DFT results

cubic Ta in Im3̄m, Re substituting for Ta at a ⟨100⟩ edge dislocation, Burgers vector ⟨100⟩, line along ⟨011⟩, glide plane (011), one defect per 9.3 Å of line
functional: PBEsol
shortest interatomic distance to Re at the core: 2.59 Å
Löwdin charge on Re at the dislocation core: 0.14 e
separation between the most favourable binding site and the centre of the dislocation core: 1.2 Å
excess Voronoi cell volume at its preferred segregation site in the solute-free core: -9.6 %

cubic W in Im3̄m, Re_W at the 71° mixed 1/2⟨111⟩ dislocation, Burgers vector 1/2⟨111⟩, line along ⟨111⟩, glide plane (110), one defect per 8.2 Å of line
functional: PBEsol
distance between Re and its closest neighboring atom in the bulk: 2.73 Å
Lowdin charge of Re, bulk: 0.23 e